First-principles data

compound & system & theory & result \\
\hline
gaseous InH2(hmds) & name: (bis(trimethylsilyl)amido)dihydridoindium & ωB97X-D3(BJ) & q_Hirshfeld(In) 0.52 e; Hirshfeld charge per terminal H on the central In atom -0.14 e; Hirshfeld charge on the bis(trimethylsilyl)amido ligand -0.24 e \\
gaseous In(AsH3)⁺ & singlet, cation of: (arsine)indium & ωB97X-D3(BJ) & q_Hirshfeld(In) 0.69 e; Hirshfeld charge on the arsine ligand 0.31 e \\